hexagonal Ba2SrAg6 (P6/mmm)
functional: r²SCAN
remark: metallic, and in good metals electrons carry most of the heat
bulk-to-shear modulus ratio: 2.31
longitudinal wave speed cL: 3.05 km/s
transverse speed of sound: 1.60 km/s
mean sound velocity vm: 1.79 km/s
T_Debye: 174 K
minimum lattice thermal conductivity: 0.37 W/(m K)

monoclinic PdAu6Zn2 (C2/m)
functional: r²SCAN
remark: metallic, and in good metals electrons carry most of the heat
bulk-to-shear modulus ratio: 5.75
longitudinal wave speed cL: 3.32 km/s
transverse speed of sound: 1.25 km/s
mean sound velocity vm: 1.42 km/s
T_Debye: 166 K
minimum lattice thermal conductivity: 0.50 W/(m K)

tetragonal CaNi5Ge3 (P4/mbm)
functional: r²SCAN
remark: metallic, and in good metals electrons carry most of the heat
bulk-to-shear modulus ratio: 2.22
longitudinal wave speed cL: 5.25 km/s
transverse speed of sound: 2.79 km/s
mean sound velocity vm: 3.11 km/s
T_Debye: 385 K
minimum lattice thermal conductivity: 1.0 W/(m K)

rhombohedral LaYAsSe (R3m)
functional: r2SCAN+rVV10
remark: metallic, and in good metals electrons carry most of the heat
bulk-to-shear modulus ratio: 1.68
longitudinal wave speed cL: 4.83 km/s
transverse speed of sound: 2.78 km/s
mean sound velocity vm: 3.09 km/s
T_Debye: 309 K
minimum lattice thermal conductivity: 0.65 W/(m K)

CrZrTaO6 (P42nm)
functional: r2SCAN+U
bulk-to-shear modulus ratio: 2.12
longitudinal wave speed cL: 7.38 km/s
transverse speed of sound: 3.97 km/s
mean sound velocity vm: 4.44 km/s
T_Debye: 585 K
minimum lattice thermal conductivity: 1.7 W/(m K)

Ce2Co3Ge5 (Ibam)
functional: r²SCAN
remark: metallic, and in good metals electrons carry most of the heat
bulk-to-shear modulus ratio: 1.58
longitudinal wave speed cL: 4.92 km/s
transverse speed of sound: 2.88 km/s
mean sound velocity vm: 3.19 km/s
T_Debye: 372 K
minimum lattice thermal conductivity: 0.91 W/(m K)

CaCu2Sn (P63/mmc)
functional: r²SCAN
remark: metallic, and in good metals electrons carry most of the heat
bulk-to-shear modulus ratio: 1.76
longitudinal wave speed cL: 4.09 km/s
transverse speed of sound: 2.33 km/s
mean sound velocity vm: 2.58 km/s
T_Debye: 281 K
minimum lattice thermal conductivity: 0.65 W/(m K)

monoclinic LaY4As5 (C2/m)
functional: r2SCAN+rVV10
remark: metallic, and in good metals electrons carry most of the heat
bulk-to-shear modulus ratio: 1.48
longitudinal wave speed cL: 5.19 km/s
transverse speed of sound: 3.09 km/s
mean sound velocity vm: 3.42 km/s
T_Debye: 347 K
minimum lattice thermal conductivity: 0.73 W/(m K)

cubic FeCoRuGa (F-43m)
functional: r²SCAN
remark: metallic, and in good metals electrons carry most of the heat
bulk-to-shear modulus ratio: 2.41
longitudinal wave speed cL: 5.88 km/s
transverse speed of sound: 3.04 km/s
mean sound velocity vm: 3.40 km/s
T_Debye: 437 K
minimum lattice thermal conductivity: 1.2 W/(m K)

tetragonal ordered CuGe0.5Si0.5As2 (I-4)
functional: r²SCAN
remark: metallic, and in good metals electrons carry most of the heat
bulk-to-shear modulus ratio: 4.06
longitudinal wave speed cL: 4.46 km/s
transverse speed of sound: 1.92 km/s
mean sound velocity vm: 2.17 km/s
T_Debye: 235 K
minimum lattice thermal conductivity: 0.61 W/(m K)

RuV3S6 (P6322)
functional: r²SCAN
remark: metallic, and in good metals electrons carry most of the heat
bulk-to-shear modulus ratio: 1.04
longitudinal wave speed cL: 6.26 km/s
transverse speed of sound: 4.06 km/s
mean sound velocity vm: 4.46 km/s
T_Debye: 528 K
minimum lattice thermal conductivity: 1.3 W/(m K)

monoclinic InGaSn3 (P21/m)
functional: r²SCAN
remark: metallic, and in good metals electrons carry most of the heat
bulk-to-shear modulus ratio: 5.33
longitudinal wave speed cL: 2.72 km/s
transverse speed of sound: 1.05 km/s
mean sound velocity vm: 1.20 km/s
T_Debye: 119 K
minimum lattice thermal conductivity: 0.30 W/(m K)

Ba2NiCuN (P4/mmm)
functional: r²SCAN
remark: metallic, and in good metals electrons carry most of the heat
bulk-to-shear modulus ratio: 2.04
longitudinal wave speed cL: 4.02 km/s
transverse speed of sound: 2.19 km/s
mean sound velocity vm: 2.44 km/s
T_Debye: 255 K
minimum lattice thermal conductivity: 0.58 W/(m K)

rhombohedral K2SnSi3O9 (R3)
functional: r²SCAN
bulk-to-shear modulus ratio: 1.14
longitudinal wave speed cL: 5.80 km/s
transverse speed of sound: 3.69 km/s
mean sound velocity vm: 4.06 km/s
T_Debye: 493 K
minimum lattice thermal conductivity: 1.2 W/(m K)

monoclinic Y2NiAlO6 (P21/c)
functional: r2SCAN+U
bulk-to-shear modulus ratio: 2.02
longitudinal wave speed cL: 7.42 km/s
transverse speed of sound: 4.05 km/s
mean sound velocity vm: 4.52 km/s
T_Debye: 615 K
minimum lattice thermal conductivity: 1.8 W/(m K)

monoclinic SrCrP2O7 (P21/c)
functional: r2SCAN+U
bulk-to-shear modulus ratio: 1.83
longitudinal wave speed cL: 5.67 km/s
transverse speed of sound: 3.18 km/s
mean sound velocity vm: 3.54 km/s
T_Debye: 450 K
minimum lattice thermal conductivity: 1.2 W/(m K)

Dy3FeGaSe7 (P63)
functional: r²SCAN
bulk-to-shear modulus ratio: 2.03
longitudinal wave speed cL: 3.69 km/s
transverse speed of sound: 2.01 km/s
mean sound velocity vm: 2.25 km/s
T_Debye: 234 K
minimum lattice thermal conductivity: 0.53 W/(m K)

trigonal La2Pt6Si (P-3m1)
functional: r²SCAN
remark: metallic, and in good metals electrons carry most of the heat
bulk-to-shear modulus ratio: 3.22
longitudinal wave speed cL: 3.92 km/s
transverse speed of sound: 1.84 km/s
mean sound velocity vm: 2.07 km/s
T_Debye: 232 K
minimum lattice thermal conductivity: 0.60 W/(m K)

Hf3Zr3NbN8 (R-3m)
functional: r²SCAN
remark: metallic, and in good metals electrons carry most of the heat
bulk-to-shear modulus ratio: 1.46
longitudinal wave speed cL: 7.16 km/s
transverse speed of sound: 4.28 km/s
mean sound velocity vm: 4.74 km/s
T_Debye: 612 K
minimum lattice thermal conductivity: 1.6 W/(m K)

Zr5Pb3Ge (P63/mcm)
functional: r²SCAN
remark: metallic, and in good metals electrons carry most of the heat
bulk-to-shear modulus ratio: 1.57
longitudinal wave speed cL: 4.60 km/s
transverse speed of sound: 2.70 km/s
mean sound velocity vm: 2.99 km/s
T_Debye: 317 K
minimum lattice thermal conductivity: 0.70 W/(m K)

BaYCo4P4 (P4/mmm)
functional: r²SCAN
remark: metallic, and in good metals electrons carry most of the heat
bulk-to-shear modulus ratio: 1.49
longitudinal wave speed cL: 5.70 km/s
transverse speed of sound: 3.39 km/s
mean sound velocity vm: 3.75 km/s
T_Debye: 444 K
minimum lattice thermal conductivity: 1.1 W/(m K)

hexagonal Zr3InC2 (P63/mmc)
functional: r²SCAN
remark: metallic, and in good metals electrons carry most of the heat
bulk-to-shear modulus ratio: 1.41
longitudinal wave speed cL: 6.45 km/s
transverse speed of sound: 3.90 km/s
mean sound velocity vm: 4.31 km/s
T_Debye: 502 K
minimum lattice thermal conductivity: 1.2 W/(m K)

monoclinic Mn2HfTe4 (C2/m)
functional: r2SCAN+rVV10
bulk-to-shear modulus ratio: 1.81
longitudinal wave speed cL: 3.39 km/s
transverse speed of sound: 1.91 km/s
mean sound velocity vm: 2.13 km/s
T_Debye: 211 K
minimum lattice thermal conductivity: 0.45 W/(m K)

LuNiGa4 (Cmcm)
functional: r²SCAN
remark: metallic, and in good metals electrons carry most of the heat
bulk-to-shear modulus ratio: 1.94
longitudinal wave speed cL: 4.46 km/s
transverse speed of sound: 2.46 km/s
mean sound velocity vm: 2.75 km/s
T_Debye: 322 K
minimum lattice thermal conductivity: 0.81 W/(m K)